Calculated properties

When those unreacted O-H bonds that were held in place (3 per cell) around the step O-H* + SiMe3(NMe2) → O-SiMe3* + HNMe2 on α-cristobalite SiO2(101) with 2.4 OSiMe3 and 2.4 OH per nm² (1.6 nm² cell) is calculated with finite-field PBEsol (remark: not checked against measurements; one of several forms of this termination; each bond is taken as a local mode), the ΣI_IR of their stretches (before the step, E ∥ surface normal) is 28 km/mol.